First-principles data

Task: estimate the HSE06 + spin-orbit coupling result for n-type carriers in h-boron nitride.
Answer: Seebeck coefficient (1e+18 cm⁻³ doping, 300 K) -477 μV K⁻¹, Seebeck coefficient (1e+19 cm⁻³ doping, 300 K) -282 μV K⁻¹, Seebeck coefficient (1e+20 cm⁻³ doping, 300 K) -113 μV K⁻¹ and Seebeck coefficient (1e+21 cm⁻³ doping, 300 K) -32 μV K⁻¹

Task: estimate the HSE06 + spin-orbit coupling result for hole carriers in B₃Ca₄KO₉ in Ama2, #40 (remark: The holes are so heavy that they may hop rather than move in bands, which the calculation assumes).
Answer: Seebeck coefficient (1e+18 cm⁻³ doping, 300 K) 687 μV K⁻¹, Seebeck coefficient (1e+19 cm⁻³ doping, 300 K) 489 μV K⁻¹, Seebeck coefficient (1e+20 cm⁻³ doping, 300 K) 292 μV K⁻¹ and Seebeck coefficient (1e+21 cm⁻³ doping, 300 K) 102 μV K⁻¹

Q: What does HSE06 + spin-orbit coupling give for electrons in TlAlSiO4 in Pnma?
A: The Seebeck coefficient (1e+18 cm⁻³ doping, 300 K) is -416 μV K⁻¹, the Seebeck coefficient (1e+19 cm⁻³ doping, 300 K) is -225 μV K⁻¹ and the Seebeck coefficient (1e+20 cm⁻³ doping, 300 K) is -75 μV K⁻¹.

Q: What does HSE06 + spin-orbit coupling give for hole carriers in Cd₃Te₄Zn in I4̄2m, #121?
A: The Seebeck coefficient (1e+18 cm⁻³ doping, 300 K) is 463 μV K⁻¹, the Seebeck coefficient (1e+19 cm⁻³ doping, 300 K) is 269 μV K⁻¹, the Seebeck coefficient (1e+20 cm⁻³ doping, 300 K) is 105 μV K⁻¹ and the Seebeck coefficient (1e+21 cm⁻³ doping, 300 K) is 29 μV K⁻¹.

Q: What does r2SCAN + spin-orbit coupling give for n-type carriers in Ca₃UO₆ (tricalcium uranate) in R3̄, #148 (remark: The electrons are so heavy that they may hop rather than move in bands, which the calculation assumes)?
A: The Seebeck coefficient (1e+18 cm⁻³ doping, 300 K) is -805 μV K⁻¹, the Seebeck coefficient (1e+19 cm⁻³ doping, 300 K) is -607 μV K⁻¹, the Seebeck coefficient (1e+20 cm⁻³ doping, 300 K) is -408 μV K⁻¹ and the Seebeck coefficient (1e+21 cm⁻³ doping, 300 K) is -204 μV K⁻¹.

Task: estimate the r2SCAN + spin-orbit coupling result for electrons in SrSnS2 in Cm (remark: The undoped crystal's own electrons and holes change the coefficient by 10 μV/K or more up to 10¹⁸ per cm³ at 900 K, and the second set's often at heavier doping and lower temperature too. Those values hang on the gap, and on giving electrons and holes the same relaxation time. r2SCAN usually makes a gap too narrow. HSE06 gives these bands a gap of 0.82 eV).
Answer: Seebeck coefficient (1e+18 cm⁻³ doping, 300 K) -392 μV K⁻¹, Seebeck coefficient (1e+19 cm⁻³ doping, 300 K) -200 μV K⁻¹ and Seebeck coefficient (1e+20 cm⁻³ doping, 300 K) -61 μV K⁻¹

Task: estimate the r2SCAN + spin-orbit coupling result for holes in SnGe(PO4)2 in C2/m.
Answer: Seebeck coefficient (1e+18 cm⁻³ doping, 300 K) 704 μV K⁻¹, Seebeck coefficient (1e+19 cm⁻³ doping, 300 K) 506 μV K⁻¹, Seebeck coefficient (1e+20 cm⁻³ doping, 300 K) 309 μV K⁻¹ and Seebeck coefficient (1e+21 cm⁻³ doping, 300 K) 128 μV K⁻¹

Q: What does r2SCAN + spin-orbit coupling give for n-type carriers in Rh₃Si₂Y in Imma, #74 (remark: The undoped crystal's own electrons and holes change the coefficient by 10 μV/K or more up to 10²¹ per cm³ at 300 K, up to 10²¹ at 600 K and up to 10²¹ at 900 K, and the second set's often at heavier doping and lower temperature too. Those values, of which some even have their sign reversed, hang on the overlap, and on giving electrons and holes the same relaxation time)?
A: The Seebeck coefficient (1e+18 cm⁻³ doping, 300 K) is 9 μV K⁻¹, the Seebeck coefficient (1e+19 cm⁻³ doping, 300 K) is 9 μV K⁻¹, the Seebeck coefficient (1e+20 cm⁻³ doping, 300 K) is 9 μV K⁻¹ and the Seebeck coefficient (1e+21 cm⁻³ doping, 300 K) is 3 μV K⁻¹.

Q: What does HSE06 + spin-orbit coupling give for electrons in Ge3Te2Se in Pmmn?
A: The Seebeck coefficient (1e+18 cm⁻³ doping, 300 K) is -433 μV K⁻¹, the Seebeck coefficient (1e+19 cm⁻³ doping, 300 K) is -267 μV K⁻¹, the Seebeck coefficient (1e+20 cm⁻³ doping, 300 K) is -150 μV K⁻¹ and the Seebeck coefficient (1e+21 cm⁻³ doping, 300 K) is -74 μV K⁻¹.

Task: estimate the r2SCAN + spin-orbit coupling result for holes in CaCuBi in P63/mmc (remark: The undoped crystal's own electrons and holes change the coefficient by 10 μV/K or more up to 10²⁰ per cm³ at 300 K, up to 10²⁰ at 600 K and up to 10²⁰ at 900 K, and the second set's often at heavier doping and lower temperature too. Those values, of which some even have their sign reversed, hang on the overlap, and on giving electrons and holes the same relaxation time. r2SCAN can close a real gap).
Answer: Seebeck coefficient (1e+18 cm⁻³ doping, 300 K) -39 μV K⁻¹, Seebeck coefficient (1e+19 cm⁻³ doping, 300 K) -38 μV K⁻¹ and Seebeck coefficient (1e+20 cm⁻³ doping, 300 K) -9 μV K⁻¹

Task: estimate the r2SCAN + spin-orbit coupling result for n-type carriers in LiC₅H₃O₂N₄·2H₂O in P1, #1.
Answer: Seebeck coefficient (1e+18 cm⁻³ doping, 300 K) -633 μV K⁻¹, Seebeck coefficient (1e+19 cm⁻³ doping, 300 K) -434 μV K⁻¹, Seebeck coefficient (1e+20 cm⁻³ doping, 300 K) -239 μV K⁻¹ and Seebeck coefficient (1e+21 cm⁻³ doping, 300 K) -71 μV K⁻¹

Q: What does r2SCAN + spin-orbit coupling give for n-type carriers in rhombohedral double perovskite Ba₂BiO₆Sb?
A: The Seebeck coefficient (1e+18 cm⁻³ doping, 300 K) is -475 μV K⁻¹, the Seebeck coefficient (1e+19 cm⁻³ doping, 300 K) is -280 μV K⁻¹, the Seebeck coefficient (1e+20 cm⁻³ doping, 300 K) is -117 μV K⁻¹ and the Seebeck coefficient (1e+21 cm⁻³ doping, 300 K) is -41 μV K⁻¹.

Task: estimate the HSE06 + spin-orbit coupling result for hole carriers in BaO₅Sr₂Zr in Immm, #71.
Answer: Seebeck coefficient (1e+18 cm⁻³ doping, 300 K) 745 μV K⁻¹, Seebeck coefficient (1e+19 cm⁻³ doping, 300 K) 546 μV K⁻¹, Seebeck coefficient (1e+20 cm⁻³ doping, 300 K) 349 μV K⁻¹ and Seebeck coefficient (1e+21 cm⁻³ doping, 300 K) 160 μV K⁻¹

Task: estimate the HSE06 + spin-orbit coupling result for holes in Lu2O2S in P-3m1.
Answer: Seebeck coefficient (1e+18 cm⁻³ doping, 300 K) 550 μV K⁻¹, Seebeck coefficient (1e+19 cm⁻³ doping, 300 K) 355 μV K⁻¹, Seebeck coefficient (1e+20 cm⁻³ doping, 300 K) 177 μV K⁻¹ and Seebeck coefficient (1e+21 cm⁻³ doping, 300 K) 61 μV K⁻¹

Q: What does HSE06 + spin-orbit coupling give for electrons in K3B6O10Cl in R3m?
A: The Seebeck coefficient (1e+18 cm⁻³ doping, 300 K) is -413 μV K⁻¹, the Seebeck coefficient (1e+19 cm⁻³ doping, 300 K) is -222 μV K⁻¹ and the Seebeck coefficient (1e+20 cm⁻³ doping, 300 K) is -73 μV K⁻¹.

Task: estimate the r2SCAN + spin-orbit coupling result for n-type carriers in Hg(NO₃)I (mercury(II) iodide nitrate) in Pnma, #62.
Answer: Seebeck coefficient (1e+18 cm⁻³ doping, 300 K) -578 μV K⁻¹, Seebeck coefficient (1e+19 cm⁻³ doping, 300 K) -382 μV K⁻¹, Seebeck coefficient (1e+20 cm⁻³ doping, 300 K) -199 μV K⁻¹ and Seebeck coefficient (1e+21 cm⁻³ doping, 300 K) -54 μV K⁻¹